DFT results

amorphous multicomponent oxide with In, Ga and Zn cations in a mole ratio of 1:2:1, O atom (bonded to 1 In, 1 Ga and 1 Zn; to 1 In, 1 Ga and 2 Zn without the defect; 3.18 Å from the defect) at an O vacancy (charge +2; the missing O was bonded to 1 In and 2 Ga; nearest metals Ga at 2.1 Å, In at 2.4 Å, Ga at 2.5 Å, Ga at 3.2 Å and Ga at 3.4 Å); HSE06 on r2SCAN geometries (remark: such values missed their lab check; a learned potential made the glass); C_Q(¹⁷O) 2.45 MHz
clean Ru(0001), tricarbonyl(1,3-cyclohexadiene)ruthenium adsorbed on a full inhibitor layer of butanethiol (bound by BuSH → C4H9S* + ½ H2; 5.7 per nm²), 1.57 nm² surface unit cell, gas-phase pressure of 10 Pa; transition-state theory on rev-vdW-DF2//r2SCAN+rVV10 (remark: not checked against measurements; with estimated vibrations); log10 of the fractional coverage of physisorbed or chemisorbed intact molecules in equilibrium with the gas at 250 °C, not counting reactions -11.2